Calculated properties

crystal & symmetry & system & functional & result \\
\hline
InAl4N5 & Cc & - & Boltzmann equation in the hybrid HSE06 & coherence (tunnelling) conductivity normalised to total κL at 300 K (HSE06 + BTE) 0.00 %; κL,max/κL,min at 300 K (HSE06, BTE) 1.11; lattice thermal conductivity along the least conductive direction at 300 K (BTE, HSE06) 66.90 W m⁻¹ K⁻¹; mean frequency-normalised phonon linewidth at 300 K from HSE06 Boltzmann transport 0.30 %; mean phonon thermal conductivity at 300 K from Boltzmann transport with the HSE06 hybrid functional 69.99 W m⁻¹ K⁻¹; directionally averaged HSE06 κL at 300 K with 20 nm grains 8.4 W m⁻¹ K⁻¹ \\
Mg5Sn3(CN2)2N6 & R-3m & - & r2SCAN meta-GGA & crystal density 4.86 g cm⁻³; energy above the convex hull of competing phases 44 meV atom⁻¹; cohesive energy Ec 4.63 eV per atom \\
Ga2SnTe4 & I422 & - & an independent-particle absorption spectrum (r²SCAN+rVV10, shifted to HSE06's gap) & static birefringence Δn (IPA) 0.057; polarization anisotropy of the absorption onset 0.18 eV; independent-particle refractive index in the long-wavelength limit 3.85; IPA optical dielectric constant 14.84; theoretical maximum solar cell efficiency for a film 50 nm thick 20.2 %; theoretical absorption onset offset E_onset − Eg 0.18 eV \\
AgAl2P5 & I-42m & - & MPB, on r²SCAN with the gap of HSE06 & smallest distance between the centers of two waveguides for 1550 nm light 1100 nm \\
ordered MgBe4Se4.5S0.5 & P-4m2 & - & r²SCAN+rVV10 & cell volume per atom 18.4 Å³/atom \\
Nb4BAs3 & P63/mmc & (10-12) face & DFT (PBEsol) & work function Φ 3.84 eV \\
ordered Ga0.5Al0.5Sb & P-4m2 & - & r²SCAN+rVV10 with independent particles and HSE06's gap, at long wavelengths & static birefringence Δn (IPA) 0.002; independent-particle refractive index in the long-wavelength limit 3.40 \\
ordered SnSb0.5As1.5 & Imm2 & - & r²SCAN+rVV10 & degree of current spin polarization (negative when minority-spin dominated) 0.00 %; √⟨v_F²⟩ 11.93 10⁵ m/s; smallest principal plasma frequency 2.63 eV; product of bulk resistivity and electron mean free path 12.6 10⁻¹⁶ Ω m²; ρλ along the best axis 8.9 10⁻¹⁶ Ω m²; ρλ along the worst axis 73.1 10⁻¹⁶ Ω m² \\
TiW3N4 & Pm-3m & - & r2SCAN meta-GGA & degree of current spin polarization (negative when minority-spin dominated) 0.00 %; smallest principal plasma frequency 8.39 eV; largest principal plasma frequency 8.39 eV; product of bulk resistivity and electron mean free path 5.1 10⁻¹⁶ Ω m²; ρλ along the best axis 5.1 10⁻¹⁶ Ω m²; ρλ along the worst axis 5.1 10⁻¹⁶ Ω m² \\
YAu2O4 & I41/a & - & r2SCAN meta-GGA & enthalpy of formation -1.48 eV per atom \\
FeIn3O6 & Ia-3 & - & r²SCAN+U & maximum on-site magnetic moment 4.06 μB; magnetic polarization J 0.00 T; energy gain of the FM state over the most stable alternative spin configuration -16 meV per magnetic atom \\
Sc3Se2S2 & C2/m & (201) face & r2SCAN meta-GGA & surface formation energy 0.57 J/m2 \\
ScAsSe2S & P63/m & - & HSE06 hybrid DFT & theoretical band gap Eg 1.64 eV \\
Tl2Mg2(SO4)3 & P213 & - & HSE06 hybrid DFT & theoretical direct band gap 6.39 eV; theoretical SOC-corrected band gap 5.92 eV; crystal density 4.82 g cm⁻³; energy above the convex hull of competing phases -26 meV atom⁻¹ \\
Lu3Al2B3O12 & Ia-3d & - & r2SCAN meta-GGA & enthalpy of formation -3.23 eV per atom \\
Rb3MgTiBr9 & P-31m & - & r2SCAN meta-GGA & theoretical band gap Eg 1.87 eV \\
Al2Si5As2 & P3m1 & - & Boltzmann transport in two models of scattering (r²SCAN's bands fitted to HSE06's, with spin-orbit coupling) & two-signed thermopower at 300 K 484 μV K⁻¹ \\
Mo3Sb2Te3 & C2/m & - & r²SCAN+rVV10 & cell volume per atom 27.9 Å³/atom \\
ordered Cd0.5Zn0.5O & P3m1 & - & HSE06 hybrid DFT & enthalpy of formation -1.23 eV per atom \\
ScSb3Te6 & R-3m & - & HSE06+D3 & cell volume per atom 29.9 Å³/atom \\
Cu8ZnCoTa6O24 & P1 & - & r²SCAN+U & cell volume per atom 10.9 Å³/atom \\
Nb3W & Fm-3m & - & r2SCAN meta-GGA & enthalpy of formation -0.02 eV per atom \\
Na9Ho8F33 & P1 & - & r2SCAN meta-GGA & cell volume per atom 13.2 Å³/atom \\
CuIrO2 & R-3m & temperature: 300 & HSE06 hybrid DFT & lattice thermal conductivity along the most conductive direction at 300 K from the Boltzmann transport equation with HSE06 118.50 W m⁻¹ K⁻¹; average isotopically pure lattice thermal conductivity at 300 K (BTE, HSE06) 109.80 W m⁻¹ K⁻¹; HSE06-BTE ratio of four-phonon to total scattering for heat-conducting modes at T = 300 K 11.8 %; mean free path above which phonons carry half of the heat at 300 K (Boltzmann transport, HSE06) 193.4 nm; a-axis lattice thermal conductivity at 300 K (BTE, HSE06) 118.50 W m⁻¹ K⁻¹; κL along b at 300 K (BTE, HSE06) 118.50 W m⁻¹ K⁻¹ \\